Simulation summary

crystal & system & functional & remark & E − E$_{polar}$ [meV per 4-atom cell] & absolute electrostatic potential step across it [V] & distance between the top and bottom atomic planes [Å] \\
\hline
single-layer SnS-type SnGeS$_{2}$ with upper Ge/S and lower Sn/S atoms & lowest structure found in 2×2 supercell search, polar lattice, SG P1 & r2SCAN+rVV10 & not checked against measurements; only roughly relaxed, and may have returned to the polar or another known form & 73.00 & 0.55 & 3.22 \\